First-principles data

We ran r²SCAN on AuBe (P213) and found that its bandwidth of hyperbolic dispersion is 0.00 eV, its metric chroma (C*) is 13, its lightness index L* is 83, its CIE a* is 3, its b* is 12 and its smallest eigenvalue of the plasma frequency tensor is 5.31 eV.
We ran r2SCAN+rVV10 on trigonal Cl2 H4 Y3 (P-3m1, No. 164) and found that its bandwidth of hyperbolic dispersion is 0.39 eV, its metric chroma (C*) is 8, its lightness index L* is 67, its CIE a* is 2, its b* is 8 and its smallest eigenvalue of the plasma frequency tensor is 0.34 eV.
We ran r²SCAN on cubic C1 Ru3 Sn1 (Pm-3m, No. 221) and found that its bandwidth of hyperbolic dispersion is 0.00 eV, its metric chroma (C*) is 6, its lightness index L* is 80, its CIE a* is 4, its b* is -5 and its smallest eigenvalue of the plasma frequency tensor is 3.61 eV.
When tetragonal Mg7 Mo5 Rh8 (P4/mmm, No. 123) is calculated with r²SCAN, the bandwidth of hyperbolic dispersion is 0.00 eV, the metric chroma (C*) is 4, the lightness index L* is 80, the CIE a* is 4, the b* is 2 and the smallest eigenvalue of the plasma frequency tensor is 2.09 eV.
When Mg2Hg (I41/amd) is calculated with r²SCAN, the bandwidth of hyperbolic dispersion is 0.00 eV, the metric chroma (C*) is 1, the lightness index L* is 93, the CIE a* is -1, the b* is 0.00 and the smallest eigenvalue of the plasma frequency tensor is 6.24 eV.
We ran r²SCAN on tetragonal Ge1 P1 Rh4 (P4/mmm, No. 123) and found that its bandwidth of hyperbolic dispersion is 0.00 eV, its metric chroma (C*) is 6, its lightness index L* is 76, its CIE a* is -6, its b* is 0.00 and its smallest eigenvalue of the plasma frequency tensor is 6.85 eV.
When Y2PdPt (Fm-3m) is calculated with r²SCAN, the bandwidth of hyperbolic dispersion is 0.00 eV, the metric chroma (C*) is 9, the lightness index L* is 73, the CIE a* is 1, the b* is 8 and the smallest eigenvalue of the plasma frequency tensor is 6.05 eV.
We ran r²SCAN on monoclinic F1 Sb1 Se1 Sr1 (C2/m, No. 12) and found that its bandwidth of hyperbolic dispersion is 1.01 eV, its metric chroma (C*) is 21, its lightness index L* is 68, its CIE a* is 18, its b* is 10 and its integrated solar absorptance A_sol of an optically flat surface is 50 %.
When orthorhombic Na1 Se6 Th2 (Pmm2, No. 25) is calculated with r2SCAN+rVV10, the bandwidth of hyperbolic dispersion is 1.84 eV, the metric chroma (C*) is 12, the lightness index L* is 62, the CIE a* is 4, the b* is 12 and the smallest eigenvalue of the plasma frequency tensor is 0.02 eV.
We ran r²SCAN on cubic In3 Li1 Pd4 (Im-3m, No. 229) and found that its bandwidth of hyperbolic dispersion is 0.00 eV, its metric chroma (C*) is 21, its lightness index L* is 77, its CIE a* is 16, its b* is 14 and its smallest eigenvalue of the plasma frequency tensor is 6.91 eV.
When tetragonal As1 Ba2 (I4/mmm, No. 139) is calculated with r2SCAN+rVV10, the bandwidth of hyperbolic dispersion is 0.44 eV, the metric chroma (C*) is 5, the lightness index L* is 64, the CIE a* is -1, the b* is -5 and the smallest eigenvalue of the plasma frequency tensor is 0.50 eV.
When tetragonal Hg3 Li2 (P4/mbm, No. 127) is calculated with r²SCAN, the bandwidth of hyperbolic dispersion is 0.00 eV, the metric chroma (C*) is 8, the lightness index L* is 87, the CIE a* is 5, the b* is 7 and the smallest eigenvalue of the plasma frequency tensor is 5.76 eV.
We ran r2SCAN+rVV10 on orthorhombic Cu5 Se2 Te3 (Pmmn, No. 59) and found that its bandwidth of hyperbolic dispersion is 0.41 eV, its metric chroma (C*) is 7, its lightness index L* is 64, its CIE a* is 2, its b* is 6 and its smallest eigenvalue of the plasma frequency tensor is 0.87 eV.
We ran r²SCAN on cubic Mg2 Pd1 Si1 (F-43m, No. 216) and found that its bandwidth of hyperbolic dispersion is 0.00 eV, its metric chroma (C*) is 3, its lightness index L* is 78, its CIE a* is 0.00, its b* is -3 and its smallest eigenvalue of the plasma frequency tensor is 3.18 eV.
We ran r²SCAN on MoSe2S2 (R-3) and found that its bandwidth of hyperbolic dispersion is 0.07 eV, its metric chroma (C*) is 23, its lightness index L* is 62, its CIE a* is -3, its b* is 23 and its smallest eigenvalue of the plasma frequency tensor is 0.14 eV.
We ran r²SCAN on cubic Lu2 Pt1 Si1 (Fm-3m, No. 225) and found that its bandwidth of hyperbolic dispersion is 0.00 eV, its metric chroma (C*) is 8, its lightness index L* is 72, its CIE a* is 7, its b* is -3 and its smallest eigenvalue of the plasma frequency tensor is 5.28 eV.
We ran r²SCAN on monoclinic hafnium tritelluride (HfTe3) (C2/m, No. 12) and found that its bandwidth of hyperbolic dispersion is 0.25 eV, its metric chroma (C*) is 9, its lightness index L* is 67, its CIE a* is 1, its b* is 9 and its smallest eigenvalue of the plasma frequency tensor is 1.06 eV.
We ran r²SCAN on tetragonal Ca1 Cd1 Mg1 (P4/nmm, No. 129) and found that its bandwidth of hyperbolic dispersion is 0.00 eV, its metric chroma (C*) is 12, its lightness index L* is 90, its CIE a* is -2, its b* is 12 and its smallest eigenvalue of the plasma frequency tensor is 3.87 eV.
We ran r²SCAN on tetragonal Hg1 Li4 (I4/m, No. 87) and found that its bandwidth of hyperbolic dispersion is 0.00 eV, its metric chroma (C*) is 14, its lightness index L* is 92, its CIE a* is -3, its b* is 13 and its smallest eigenvalue of the plasma frequency tensor is 6.05 eV.
When Ca3Ni4As4 (P-6m2) is calculated with r²SCAN, the bandwidth of hyperbolic dispersion is 0.67 eV, the metric chroma (C*) is 12, the lightness index L* is 78, the CIE a* is -1, the b* is 11 and the smallest eigenvalue of the plasma frequency tensor is 2.35 eV.
When AuSb2 (Pa-3) is calculated with r²SCAN, the bandwidth of hyperbolic dispersion is 0.00 eV, the metric chroma (C*) is 2, the lightness index L* is 83, the CIE a* is 1, the b* is -2 and the smallest eigenvalue of the plasma frequency tensor is 4.87 eV.
We ran r²SCAN on tetragonal Mg1 P2 Zn1 (P4/mmm, No. 123) and found that its bandwidth of hyperbolic dispersion is 0.00 eV, its metric chroma (C*) is 28, its lightness index L* is 81, its CIE a* is 6, its b* is 28 and its smallest eigenvalue of the plasma frequency tensor is 6.22 eV.
We ran r²SCAN on tetragonal Cd1 Hg5 Li2 Mg2 (P4/mmm, No. 123) and found that its bandwidth of hyperbolic dispersion is 0.00 eV, its metric chroma (C*) is 1, its lightness index L* is 93, its CIE a* is -1, its b* is 0.00 and its smallest eigenvalue of the plasma frequency tensor is 6.83 eV.
We ran r²SCAN on tetragonal Bi2 Sn1 Sr1 (P4/mmm, No. 123) and found that its bandwidth of hyperbolic dispersion is 0.00 eV, its metric chroma (C*) is 5, its lightness index L* is 90, its CIE a* is -1, its b* is 4 and its smallest eigenvalue of the plasma frequency tensor is 6.03 eV.
We ran r²SCAN on cubic Ga3 Y1 (Pm-3m, No. 221) and found that its bandwidth of hyperbolic dispersion is 0.00 eV, its metric chroma (C*) is 2, its lightness index L* is 88, its CIE a* is -2, its b* is 0.00 and its smallest eigenvalue of the plasma frequency tensor is 7.17 eV.
We ran r²SCAN on hexagonal Al1 B8 Nb1 Ta2 (P6/mmm, No. 191) and found that its bandwidth of hyperbolic dispersion is 0.00 eV, its metric chroma (C*) is 7, its lightness index L* is 79, its CIE a* is 2, its b* is 6 and its smallest eigenvalue of the plasma frequency tensor is 4.95 eV.
When triclinic Hg3 O1 (P-1, No. 2) is calculated with r2SCAN+rVV10, the bandwidth of hyperbolic dispersion is 0.36 eV, the metric chroma (C*) is 3, the lightness index L* is 78, the CIE a* is 3, the b* is 2 and the smallest eigenvalue of the plasma frequency tensor is 0.71 eV.
When tetragonal Al2 Au2 In1 (I4/mmm, No. 139) is calculated with r²SCAN, the bandwidth of hyperbolic dispersion is 0.00 eV, the metric chroma (C*) is 2, the lightness index L* is 90, the CIE a* is 1, the b* is 2 and the smallest eigenvalue of the plasma frequency tensor is 7.44 eV.
When tetragonal Ca4 Mg1 Tl5 (P4/mmm, No. 123) is calculated with r²SCAN, the bandwidth of hyperbolic dispersion is 0.00 eV, the metric chroma (C*) is 17, the lightness index L* is 85, the CIE a* is 6, the b* is 16 and the smallest eigenvalue of the plasma frequency tensor is 5.80 eV.
We ran r²SCAN on ThSbTe (P4/nmm) and found that its bandwidth of hyperbolic dispersion is 0.82 eV, its metric chroma (C*) is 8, its lightness index L* is 66, its CIE a* is -1, its b* is -8 and its smallest eigenvalue of the plasma frequency tensor is 0.92 eV.
We ran r²SCAN on Ca3Cd2 (P4/mbm) and found that its bandwidth of hyperbolic dispersion is 0.00 eV, its metric chroma (C*) is 2, its lightness index L* is 91, its CIE a* is 1, its b* is 2 and its smallest eigenvalue of the plasma frequency tensor is 4.23 eV.
We ran r2SCAN+rVV10 on rhombohedral Bi2 In1 Te1 (R-3m, No. 166) and found that its bandwidth of hyperbolic dispersion is 0.00 eV, its metric chroma (C*) is 2, its lightness index L* is 95, its CIE a* is 1, its b* is 2 and its smallest eigenvalue of the plasma frequency tensor is 8.18 eV.